Simulation summary

the SnLaMg$_{2}$Ge(100) surface [I4mm] (13.2 Å slab) was studied in PBEsol, where its density of states within about 0.2 eV of the Fermi level equals 0.663 states/eV per atom.

Within r2SCAN, the Fe$_{2}$Ti$_{4}$As$_{3}$(010) surface [Amm2] (5.5 Å slab) (remark: doubtful) is found to have a density of states within about 0.2 eV of the Fermi level of 0.679 states/eV per atom, a spin polarisation near the Fermi level of -10.47 % and a largest spin moment on one atom of 3.033 μB.

the SnInY(11$\bar{2}$0) surface [P3m1] (11.4 Å slab) was studied in HSE06, where its density of states within about 0.2 eV of the Fermi level equals 0.465 states/eV per atom.

Within PBEsol+SOC, a slab cut parallel to the (0001) plane of CoRu$_{4}$ (approximately 11 Å thick, {111} in cubic notation, with copper replacing the outermost ruthenium) is found to have a density of states within about 0.2 eV of the Fermi level of 1.255 states/eV per atom, a largest spin moment on one atom of 0.974 μB and a largest orbital moment on one atom, in size of 0.049 μB.